First-principles data

Formula, Space group, Case, Method, Remark, Result, experimental value
Nb1 Ta1, "Cmme, orthorhombic", -, AM05, -, calculated band gap 0.00 eV, -
TaNbO5, P21/m, "(010) surface, 7.7 Å film", CHGNet 0.3.0+D3(BJ) (machine-learned potential), -, surface energy 0.70 J/m², -
Hf1 Mg1, "P-6m2, hexagonal", -, PET-OMat-S (machine-learned potential), -, formation energy 0.17 eV per atom, -
Ag3 Be4 Li1 P4, "I4mm, tetragonal", -, PET-OMat-S (machine-learned potential), -, formation energy -0.20 eV per atom, -
Al4 Ti1, "C2/m, monoclinic", "(001) surface, 10.2 Å film", WC, -, calculated band gap 0.00 eV, -
Co2 Ni2 Pd1, "I4mm, tetragonal", -, EAM (force field), without LO-TO splitting, highest zone-center phonon 293 cm⁻¹, -
O2 Pb1 Sn1, "Pmma, orthorhombic", "sheet, 1 layer", r²SCAN+rVV10, -, mean distance to the nearest neighbour 2.230 Å; height between the outermost atoms 2.566 Å; lattice constant a 5.425 Å; lattice constant b 5.445 Å, -
Ge1 O6 Sn1 Zn2, "R3, rhombohedral", "Ga_Ge, 1 in 4", r2SCAN, -, calculated widest gap near the Fermi level 2.127 eV; calculated gap between filled and empty levels 0.000 eV, -
Al1 Ga1 Mn2, "Pmmm, orthorhombic", "(110) surface, 13.0 Å film", r2SCAN, -, work function 4.67 eV, -
Mo1 Re1 S4, "Pmmn, orthorhombic", "sheet, 1 layer", PBE, doubtful: it includes the strain energy of another functional's geometry, formation energy -0.59 eV per atom, -
C3 Ta2 V1, "I4/mmm, tetragonal", "(110) surface, 4.4 Å film", PBE, -, density of states within about 0.2 eV of the Fermi level 0.461 states/eV per atom, -
cubic Laves phase ZrV2, -, "Vac_V⁰, 24-atom cell", r2SCAN, doubtful, density of states within about 0.4 eV of the Fermi level 1.690 states/eV per atom, -
Nb1 O8 Ti2 V1, "P1, triclinic", -, PBEsol, -, volume 10.6 Å³ per atom, -
silica, "I-4, tetragonal", "(110) surface, 12.5 Å film", PBE, -, electron affinity 4.39 eV, "SiO2 (amorphous): electron affinity = 0.9 eV (300 K, approximate)"
CuPt-ordered InGaAs2, "R3m, rhombohedral", -, r2SCAN, -, volume 25.6 Å³ per atom, -
C1 Hf1 N5 Zr5, "Cm, monoclinic", -, PET-MAD-S 1.6 (machine-learned potential), -, shear modulus (Hill average) 141.9 GPa; Young's modulus (Hill average) 347.2 GPa; highest zone-centre vibration of the computed cell 583.9 cm⁻¹; energy of mixing from Hf6CN5 and Zr6CN5 in the C2/m structure -6.908 meV/atom; Poisson's ratio (Hill average) 0.224; longitudinal speed of sound in a polycrystal 7.010 km/s, -